Simulation summary

[HSE06] CuLi3S2 (I-42d): formation energy = -1.17 eV per atom
[r2SCAN] GaHfNi2 (Fm-3m), (110) face (remark: on (110), with the saddle 0.57 eV below the gas): activation barrier Ea for dissociative adsorption of NH3(g) calculated with the r2SCAN functional = 0.00 eV
[r²SCAN+U] LiNbO3-type O3TiZn (R3c): net magnetization = 0.00 μB per atom
[PBEsol] CaCuGa (Pnma): mean E_vac for a set of vacancies = 1.29 eV
[r2SCAN] Fe3GaSi2 (P6/mmm): density = 6.01 g/cm³, energy relative to competing phases = 15 meV per atom, cohesive energy = 4.57 eV per atom, N(EF) = 0.26 per eV per atom
[HSE06] AsBa2GaO3Zn (P21/c): computed E_gap = 1.23 eV
[r2SCAN] ScZr4Ir2Cu3Sn5 (C2): formation energy = -0.68 eV per atom
[HSE06] NiO4Zn2 (P4122): computed E_gap = 2.20 eV
[r²SCAN+rVV10] Ge4Sn (I41/a), (210) face: workfunction = 4.55 eV
[r²SCAN+rVV10] K2N4Zn (P2/m): volume = 19.6 Å³/atom
[HSE06, as a correction to r²SCAN+rVV10] C12GeSi11 (Pm), (010) face: ionisation potential at the HSE06 level = 6.22 eV, depth of the HSE06 conduction band minimum below the vacuum level = 3.15 eV
[r2SCAN] As2BeGa2Te2Zn (P2), (102) face: surface energy σ = 0.54 J m⁻²
[r2SCAN] Pt9Sn2Ta (P-3m1): G = 74 GPa, Young modulus = 201 GPa
[HSE06] GaInTe2 (P2/m): computed E_gap = 1.43 eV
[r2SCAN] VWNiPt3 (Pmm2): bulk modulus = 264 GPa
[r²SCAN+rVV10] AlNa3Te3 (P21/c): G = 8 GPa, Young modulus = 22 GPa
[r2SCAN] Na5S8SbW (I-4): formation energy = -0.96 eV per atom
[r2SCAN] Au8Cu2Pd5Zr5 (P2/c): bulk modulus = 162 GPa
[r²SCANh] BiRhTi4Sn14O40 (P-1): formation energy = -2.04 eV per atom
[r2SCAN] Si4Ti5 (P41212), (211) face: surface energy σ = 2.18 J m⁻²
[r2SCAN] As2MgTeY2 (P4/nmm): volume = 25.2 Å³/atom
[r2SCAN] I2S2Ta (C2/m): formation energy = -0.70 eV per atom
[r2SCAN] AsTi (Fm-3m): net magnetization = 0.00 μB per atom
[r²SCAN+rVV10] Ba2BiO (I4/mcm): G = 18 GPa, Young modulus = 45 GPa